Simulation summary

With r2SCAN+rVV10, we obtain for one Mo adatom on strained Cu(111) (ε$_{xx}$ = ε$_{yy}$ = +1.5%) a distance to the nearest Cu atom (at its lowest site) of 2.58 Å, a height above the clean surface's outermost atom (at its lowest site) of 2.07 Å, a Bader charge (at its lowest site) of 0.39 e, a magnitude of its Hirshfeld spin moment (at its lowest site) of 4.27 μB and an energy in the hcp hollow less that in the fcc hollow of 0.013 eV.